Computed values

Pt2Cu2Ag3 (Fmmm) was studied in N12, where its calculated band gap Eg equals 0.00 eV.

Within GW (G₀W₀@PBEsol), MgBa2F6 (P-3m1) is found to have a calculated band gap Eg of 10.70 eV.

Within HSEsol, the (11-20) surface plane of Hf2CSe (P6_3/mmc) (8.5 Å film) is found to have a calculated band gap Eg of 0.00 eV.

Within optB86b-vdW, ScInSe2 (R-3m) is found to have a calculated band gap Eg of 0.20 eV.

The (100) surface plane of RhZrMg2 (I4/mmm) (6.4 Å film) was studied in HISS, where its calculated band gap Eg equals 0.00 eV.

Within HISS, HNiOCl (P6_3mc) is found to have a calculated band gap Eg of 5.40 eV.

A freestanding sheet of PtS2Cl2 (C2/m) (2 layers) was studied in evGW0@r2SCAN, where its calculated band gap Eg equals 2.12 eV.

The (11-20) surface plane of Hf2N (P-3m1) (14.4 Å film) was studied in HSE06, where its calculated band gap Eg equals 0.00 eV.

GaBi3S3TeSe2 (Pm) was studied in HSE06, where its calculated band gap Eg equals 1.20 eV.

Within r2SCAN, LuNaSeS (P2/m) is found to have a calculated band gap Eg of 2.38 eV.

The (110) surface of W2Pt3Pd (Pmm2) (6.8 Å film) was studied in mBEEF, where its calculated band gap Eg equals 0.00 eV.

Al5Rh4Ru (P4/mmm) was studied in HSE12, where its calculated band gap Eg equals 0.00 eV.

Within HSE06, ScIn2AlN4 (I-4) is found to have a calculated band gap Eg of 2.78 eV.

Zr2Ru3NiSi2Ge (Amm2) was studied in MS1, where its calculated band gap Eg equals 0.00 eV.

Within N12-SX, the (11-20) surface plane of Al3InAs4 (P3m1) (8.2 Å film) is found to have a calculated band gap Eg of 2.29 eV.

Within HSEsol, the (010) surface plane of WZrMn2O8 (Cmmm) (7.0 Å film) (remark: not the ground state) is found to have a calculated band gap Eg of 2.94 eV.

Cu4NiCo3 (Fmm2) was studied in r2SCAN, where its calculated band gap Eg equals 0.00 eV.

The (110) surface of MgIr2In (Fm-3m) (11.1 Å film) was studied in PBEsol, where its calculated band gap Eg equals 0.00 eV.

Within PBEsol, Al8Au3CuCa (C2/m) is found to have a calculated band gap Eg of 0.00 eV.

Within HSE06, a freestanding sheet of CrSeI (Pmmn) (1 layer) is found to have a calculated band gap Eg of 1.03 eV.

Ga6P2As3Sb (Cm) was studied in LDA, where its calculated band gap Eg equals 0.25 eV.

The (100) surface plane of SnPt2Ca2 (Immm) (8.9 Å film) was studied in HSE06, where its calculated band gap Eg equals 0.00 eV.

The (101) surface of CsHS (I4/m) (18.0 Å film) was studied in HSE06, where its calculated band gap Eg equals 4.16 eV.

A (110)-cut slab of Ir8Ru (about 12 Å thick ({100} on the underlying cubic axes)) was studied in PBEsol, where its calculated band gap Eg equals 0.00 eV.

A (10-10)-cut slab of CdO (about 13 Å thick, with Te for the outermost O) was studied in HSEsol, where its calculated band gap Eg equals 0.00 eV.

A (001)-cut slab of CuAg4 (about 11 Å thick ({103} on the underlying tetragonal axes)) was studied in HSE06, where its calculated band gap Eg equals 0.00 eV.

Pd4ScAs2 (P4_2/mnm) was studied in HSE06, where its calculated band gap Eg equals 0.00 eV.

Within HSE06, the (10-10) surface plane of Ag5Au (P-62m) (8.6 Å film) is found to have a calculated band gap Eg of 0.00 eV.

Within vdW-DF2, Au3CuV2 (Pm) is found to have a calculated band gap Eg of 0.00 eV.

Within PBE0, PbSbO2Cl (Cmcm) is found to have a calculated band gap Eg of 3.52 eV.

BiInAg (Immm) was studied in HSE03, where its calculated band gap Eg equals 0.00 eV.

Cr2CoTe4 (C2/m) was studied in HSE12, where its calculated band gap Eg equals 0.00 eV.